Y₃P₂Te (space group #164) by r²SCAN => second-order elastic constant C11 152 GPa, second-order elastic constant C12 39.8 GPa, second-order elastic constant C13 51.7 GPa, second-order elastic constant C33 137 GPa, second-order elastic constant C44 65.9 GPa, second-order elastic constant C14 18.0 GPa
indium aluminum sulfide InAlS₂ (space group #12) by r²SCAN+rVV10 => second-order elastic constant C44 9.4 GPa, second-order elastic constant C55 17.5 GPa, second-order elastic constant C66 26.2 GPa, second-order elastic constant C15 3.2 GPa, second-order elastic constant C25 -3.5 GPa, second-order elastic constant C35 0.2 GPa